First-principles data

PBEsol gives rhombohedral Sr2AuZn (R3m, No. 160) a volume of 33.5 Å³/atom. PET-OMAD-S (machine-learned potential) gives Sc6YN7 (I4/mmm) a shear modulus (Hill average) of 154.8 GPa, a Young's modulus (Hill average) of 367.0 GPa, an elastic constant C11 of 403.3 GPa, an elastic constant C12 of 89.39 GPa, an elastic constant C13 of 88.16 GPa and an elastic constant C33 of 409.4 GPa. PET-MAD-S 1.6 (machine-learned potential) gives rhombohedral Sb2B3P4As (R3m, No. 160) (keeping the Al2B3P4As lattice) a lowest optical phonon at the zone centre (negative if imaginary) of -81.74 cm⁻¹. optB86b-vdW gives rhombohedral Ge7Si3 (R3m, No. 160) ((11-20) plane strained biaxially by +1.6%) a computed band gap of 0.16 eV.